{"formula": "periclase (MgO)", "case": "titanium atom occupying a magnesium lattice site paired with a nitrogen atom occupying an oxygen lattice site, 0 charge state, total spin 1/2, approximate point group C_4v", "xc": "HSE06", "total spin population on the Mg atoms [electrons]": 0.01, "total spin population on the N atoms [electrons]": -0.03, "total spin population on the O atoms [electrons]": 0.11, "total spin population on the Ti atoms [electrons]": 0.90}